Compound  Space group  Case  observed  Method  Remark  Result
Al4B2As3Sb3  Cm  -  -  PET-OMAD-S (machine-learned potential)  -  formation energy 0.00 eV atom⁻¹
Ag2HgGeSeTe3  Cm  (010) facet, slab thickness = 8.9 Å  -  r2SCAN  -  surface formation energy 0.29 J/m^2
Ga7AlN5P3  Pm  neutral N interstitial, 32-atom cell, from the pure elements  -  BEEF-vdW  doubtful: it includes the strain energy of another functional's geometry  E_f 2.87 eV
HfAgAu7  Fmm2  -  -  PBEsol  -  formation energy -0.18 eV atom⁻¹
tetragonal SrHfO3  I4/mcm  tellurium on the hafnium site (Te_Hf), 25% Te doping  undoped SrHfO3 (cubic perovskite, Pm-3m): band gap 6.1 eV  r²SCAN+SOC  doubtful: the cell's symmetry or starting geometry may have kept it from a lower structure  calculated largest E_g near the Fermi energy 2.365 eV; calculated HOMO-LUMO gap 2.365 eV
AgCuAl2Te4  I-42m  (100) facet, slab thickness = 15.2 Å  -  HSEsol  -  calculated band gap 1.25 eV
Sc3Cu2Ga9  Immm  -  -  LDA  -  DOS near E_F (about ±0.4 eV) 0.353 states/eV per atom
ZrV4Ru5  P4/mmm  (110) surface, 4.2 Å film  -  HSE06  -  work function Φ 4.50 eV